Simulation summary

Ga_Hf near the a-HfO₂/a-InGaZnO₄ interface, 1.7 Å from interface 2 in a-HfO₂, coordinated by 6 O | r2SCAN (remark: one site in one model; a metastable level in HSE06; involves a charge at which the stack's own anions bond to each other; the same calculation in HSE06 missed its lab check) | (+1/0) charge transition level above the a-InGaZnO₄ VBM 1.01 eV
C on O's site near the interface of amorphous Al2O3 on amorphous InGaZnO4, 0.1 Å into the amorphous InGaZnO4 from interface 2 | HISS (remark: one site in one model; a metastable level in HSE06; the glass itself may hold the carrier; the same calculation in HSE06 missed its lab check) | (+1/0) charge transition level above the a-InGaZnO₄ VBM 2.69 eV
substitutional C on an O site with added H near the amorphous SiO₂/amorphous InGaZnO₄ interface, a-InGaZnO₄ side of interface 1, d = 4.0 Å | HISS (remark: one site in one model; a metastable level in HSE06; the passivant doesn't stay bonded at the defect; includes a wider rearrangement of the stack; an unsure charge correction; its depth differs with its charge; the same calculation in HSE06 missed its lab check) | (+6/+5) charge transition level above the a-InGaZnO₄ VBM 1.18 eV